{"formula": "cubic yttrium(III) oxide", "sg": "Ia-3, no. 206", "case": "F at the O position next to Ca at the Y position, charge +1, spin 1/2, on the Y site with 6 O at a mean 2.28 Å, about C1 symmetry, nucleus: Y with 6 O at 2.22 to 2.31 Å, 2.31 Å from the atom with the most spin", "xc": "r²SCAN on HSE06 geometries", "remark": "the isotropic part lacks core polarization", "⁸⁹Y isotropic hyperfine coupling constant [MHz]": 7.12, "⁸⁹Y uniaxial hyperfine constant (A∥ − a_iso)/2 [MHz]": -0.34}
{"formula": "bare Ru(0001) surface", "case": "band of the rock of CH3 bonded to two Ru (the lower in wavenumber of 2 such; one mode per cell) at the reacting site after the step AlMe3 → AlMe2* + Me*, 1.0 nm² surface cell", "xc": "rev-vdW-DF2", "remark": "not checked against measurements; the product may have lower forms", "surface-normal component of the infrared intensity per cell [km/mol]": 0.0}
{"formula": "FeF3(01-12) at its fivefold site", "case": "reaction Fe(CH3)3* → Fe vacancy + Fe(CH3)3(g) at a top Fe atom (originally bonded to 5 F), 1.33 nm² supercell", "xc": "rev-vdW-DF2//r²SCAN+rVV10", "remark": "not checked against measurements; a state may be metastable; its electronic state is in doubt", "energy to desorb the etch product [eV]": 4.01}
{"formula": "second intermediate in the aqueous cleavage of the Si-N bond of Si(NH2)2(OH)-NH2 (a cluster model of silicon nitride) by H3PO4 with H3O⁺", "case": "3 further explicit waters, etchant at 1 mol/L, its parts already together, associative path; at this point: adduct", "xc": "B3LYP-D4/C-PCM", "Si–N(leaving group) distance [Å]": 1.928}
{"formula": "nickel", "sg": "Fm-3m, no. 225", "case": "unsupported 1.73-nm-thick nanosheet with (100) faces, made, at 300 K, for charge transport in the [011] direction in a slab of 10 atomic planes", "xc": "r²SCAN on rescaled PBEsol geometries", "remark": "not checked against measurements; a lower magnetic state may have been missed", "Sharvin conductance per width G_Sh/W at a Fermi-level offset of -0.2 eV [G₀/nm]": 32.2, "Sharvin conductance per width G_Sh/W at a Fermi-level offset of -0.1 eV [G₀/nm]": 32.6, "Sharvin conductance per width G_Sh/W at a Fermi-level offset of +0.1 eV [G₀/nm]": 36.2, "Sharvin conductance per width G_Sh/W at a Fermi-level offset of +0.2 eV [G₀/nm]": 34.0}
{"formula": "wurtzite BeO", "sg": "P63mc", "case": "C migration by the vacancy mechanism, path: the lowest for long-range travel within one plane, on O's site, paired with a vacancy of O, charge -2", "xc": "DFT (r2SCAN)", "remark": "not checked against measurements", "activation energy for migration [eV]": 5.29}
{"formula": "amorphous In-Zn oxide (In:Zn = 1:3)", "case": "In atom (bonded to 4 O and 1 H; to 5 O without the defect; 1.83 Å from the defect) at an O vacancy holding one H (charge +1; as H on metal; the missing O was bonded to 1 In and 3 Zn; nearest metals In at 1.8 Å, Zn at 2.1 Å, Zn at 2.2 Å, Zn at 2.2 Å and In at 3.3 Å)", "xc": "LAK on r²SCAN geometries", "remark": "such values missed their lab check, which had only other elements; a learned potential made the glass", "¹¹⁵In C_Q [MHz]": 175}
{"formula": "O-vacancy defect near the interface between HfO2 and GaN(0001)", "case": "amorphous HfO2 on GaN(000-1) (N face), interface no. 2, 1.9 Å from the interface into the HfO2, site with 2 Hf nearest neighbours", "xc": "TASK", "remark": "one site in one model; one charge is only metastable; a nearby site is lower; a lower state of another sort isn't counted; includes a wider rearrangement of the stack; not converged with the cell's size; a lower structure may be missing; the same calculation in HSE06 missed its lab check", "Fermi level position above the GaN VBM where the stable charge state changes between +2 and +1 [eV]": 3.16, "Fermi level position above the GaN VBM where the stable charge state changes between +2 and -1 [eV]": 3.21}
{"formula": "T-phase (P4mm) BaTiO3 (001) layer between two grounded Fe (001) contacts", "case": "16 cation planes thick, ending in TiO2 below and BaO above, bcc Fe strained to fit the film, abrupt single-domain model, polarized away from the top interface", "xc": "HSE06 band edges on the r²SCAN+rVV10 line-up", "remark": "this method missed its lab check; carriers spilled into the film in r2SCAN+rVV10, so barriers and fields reflect a pinned band edge, not the interface", "conduction-band offset from the electrode Fermi level (P away from the interface) [eV]": 0.25, "electron SBH at the interface on the head side of the polarization vector [eV]": 0.27, "φ_Bp at the interface where P points from the electrode into the film [eV]": 3.08, "hole barrier height for polarization directed toward the interface [eV]": 3.06}
{"formula": "Cu substituting for Al at the coincidence interface of Al3Sc(111) with N-terminated WC-type TaN(0001)", "case": "one solute atom per 0.87 nm², matched at 1:4 surface cells, rotated by 0°, TaN strained by -1.6% and -1.6%", "xc": "DFT (r2SCAN)", "remark": "this method missed its lab check; an idealized interface, with no sites tried inside the TaN; the conductor would break within itself first; the fracture surfaces are metastable", "Rice-Wang strengthening energy per solute atom (positive = strengthening, negative = embrittling), solute remaining on the Al3Sc surface [eV]": 0.39, "solute effect on work of separation, ΔW_sep per unit area, solute on the Al3Sc cleavage surface [J/m2]": 0.07}
{"formula": "Al2O3/4H-SiC(0001)", "case": "O atom (bonded to 3 Al at 1.76 to 1.94 Å; 5.4 Å from the defect's centre; 2.9 Å into the amorphous Al2O3 from the interface at the Si face (0001) of 4H-SiC) at interstitial H (charge +1; 4.0 Å into the amorphous Al2O3 from the interface at the Si face (0001) of 4H-SiC) in a stack", "xc": "r²SCAN ΔSCF on HSE06 geometries", "remark": "atoms' shifts narrowly missed their lab check; one small model of the interface", "O 1s BE shift (reference: mean peak position inside the amorphous Al2O3, defect absent) [eV]": -0.38}
{"formula": "oxygen interstitial near the heterointerface of an amorphous Al2O3 film on amorphous In3GaZn2O8", "case": "z = 1.3 Å into a-Al2O3 (z = 0 at interface 1), nearest bonded atoms 2 O at q = +2 and 3 Al at q = -2", "xc": "TASK", "remark": "one site in one model; the glass itself may hold the carrier; includes a wider rearrangement of the stack; not converged with the cell's size; the same calculation in HSE06 missed its lab check", "thermodynamic transition level ε(+1/0) relative to the valence band maximum of amorphous In3GaZn2O8 [eV]": 0.19}